amorphous InGaZnO4, O atom (bonded to 3 In; 2.87 Å from the defect) at interstitial H (charge -1; as H on metal; nearest metals Zn at 1.6 Å, In at 2.0 Å, Zn at 2.5 Å, Zn at 2.5 Å and Ga at 3.0 Å)
functional: DFT (r2SCAN)
remark: not checked against measurements; a learned potential made the glass; usually not the lowest form at this charge; without the cell's charged background, about 0.2 eV higher per unit of positive charge; with the core hole its sign may differ
O 1s binding energy shift in the initial-state approximation, relative to the O mean in the pristine film: -0.31 eV
O 1s BE shift (initial state only, same atom, defective minus pristine): 0.00 eV